First-principles data

Ti3NiSi4 (space group Pm, No. 6), +1% uniaxial strain along [010] by DFT (LDA) → density of states N(E) averaged over approximately EF ± 0.2 eV 0.483 states/eV per atom, energy difference ΔE with respect to the unstrained lattice 0.227 meV per atom, σ (uniaxial, tension positive) 0.605 GPa
hexagonal tungsten mononitride (space group P-6m2, No. 187), at 10 GPa by DFT (r2SCAN) → density of states N(E) averaged over approximately EF ± 0.2 eV 0.479 states/eV per atom, average Fermi velocity 7.511 10⁵ m/s
Au5Sn (space group R32, No. 155) by WC → density of states N(E) averaged over approximately EF ± 0.2 eV 0.288 states/eV per atom
Ti2Pd3 (space group Cmcm) by DFT (PBEsol) → density of states N(E) averaged over approximately EF ± 0.2 eV 0.804 states/eV per atom
Hf3TiN4 (space group Pm-3m, No. 221), +1.2% uniaxial strain along [111] by WC → density of states N(E) averaged over approximately EF ± 0.2 eV 0.361 states/eV per atom
praseodymium(III) oxide (space group P-3m1, No. 164), +1% uniaxial strain along [0001] by DFT (PBEsol) → density of states N(E) averaged over approximately EF ± 0.2 eV 2.266 states/eV per atom, spin polarisation of the electronic states near the Fermi level 100 %, largest on-site spin moment 1.858 Bohr magnetons, energy difference ΔE with respect to the unstrained lattice 0.470 meV per atom, σ (uniaxial, tension positive) 1.083 GPa
AlCu (space group P-6m2, No. 187) by DFT (LDA) → density of states N(E) averaged over approximately EF ± 0.2 eV 0.220 states/eV per atom, average Fermi velocity 8.575 10⁵ m/s
Ag3BO3 (space group R32) by WC → density of states N(E) averaged over approximately EF ± 0.2 eV 0.233 states/eV per atom
W4Mo (space group R-3m, No. 166) by DFT (PBE) → density of states N(E) averaged over approximately EF ± 0.2 eV 0.490 states/eV per atom
BiRuO3 (space group R3c, No. 161), +3% biaxial strain in the (0001) plane, other dimensions held by WC → density of states N(E) averaged over approximately EF ± 0.2 eV 0.678 states/eV per atom
TiTaCoAl (space group Pmmm, No. 47), +2.25% shear strain between [001] and [100] by PW91 → density of states N(E) averaged over approximately EF ± 0.2 eV 1.041 states/eV per atom, average Fermi velocity 3.387 10⁵ m/s, energy difference ΔE with respect to the unstrained lattice 1.323 meV per atom, shear stress 1.215 GPa
NbCoAl2 (space group I-4m2, No. 119) by DFT (PBE) → density of states N(E) averaged over approximately EF ± 0.2 eV 0.757 states/eV per atom, average Fermi velocity 2.718 10⁵ m/s
Pt3Zn3Sn2 (space group Pmm2), -2% uniaxial strain along [100] by DFT (PBEsol) → density of states N(E) averaged over approximately EF ± 0.2 eV 0.322 states/eV per atom, energy difference ΔE with respect to the unstrained lattice 0.870 meV per atom, σ (uniaxial, tension positive) -0.797 GPa
3R-TaSe2 (space group R3m) by PBE+D3(BJ) → density of states N(E) averaged over approximately EF ± 0.2 eV 0.782 states/eV per atom, average Fermi velocity 2.765 10⁵ m/s
HfZrC2 (space group P4/mmm, No. 123) by DFT (PBE) → density of states N(E) averaged over approximately EF ± 0.2 eV 0.141 states/eV per atom, modulus of rigidity (Hill average) 172.8 GPa, Hill-averaged Young's modulus 415.4 GPa, single-crystal elastic constant C11 456.1 GPa, single-crystal elastic constant C12 135.7 GPa, single-crystal elastic constant C13 103.9 GPa
Sr2NbSnO6 (space group P4/mmm, No. 123) by DFT (PBEsol) → density of states N(E) averaged over approximately EF ± 0.2 eV 0.246 states/eV per atom
PtNiGe (space group I-4m2, No. 119), -1.5% biaxial strain in the (001) plane by DFT (PBE) → density of states N(E) averaged over approximately EF ± 0.2 eV 0.347 states/eV per atom, average Fermi velocity 8.124 10⁵ m/s, energy difference ΔE with respect to the unstrained lattice 3.383 meV per atom, average in-plane stress (tensile positive) -2.161 GPa
bcc titanium by DFT (PBEsol) → density of states N(E) averaged over approximately EF ± 0.2 eV 2.166 states/eV per atom, average Fermi velocity 3.117 10⁵ m/s
TiMoN2 (space group P-3m1, No. 164) by DFT (LDA) → density of states N(E) averaged over approximately EF ± 0.2 eV 0.273 states/eV per atom, average Fermi velocity 3.660 10⁵ m/s
Rh6PbGe (space group P-6m2, No. 187) by optB88-vdW → density of states N(E) averaged over approximately EF ± 0.2 eV 0.858 states/eV per atom
Mn2GaAl2Ge (space group P4mm, No. 99) by PW91 → density of states N(E) averaged over approximately EF ± 0.2 eV 0.308 states/eV per atom, spin polarisation of the electronic states near the Fermi level -11.44 %, largest on-site spin moment 2.273 Bohr magnetons
VFeN2 (space group P-4m2, No. 115) by DFT (PBE) → density of states N(E) averaged over approximately EF ± 0.2 eV 0.771 states/eV per atom, average Fermi velocity 2.249 10⁵ m/s, spin polarisation of the electronic states near the Fermi level 1.24 %, largest on-site spin moment 0.289 Bohr magnetons
TaMoS2Te2 (space group P3m1, No. 156), at 2 GPa by PBE+D3(BJ) → density of states N(E) averaged over approximately EF ± 0.2 eV 0.646 states/eV per atom
Mo2Co (space group Fm-3m), at 1.5 GPa by AM05 → density of states N(E) averaged over approximately EF ± 0.2 eV 1.267 states/eV per atom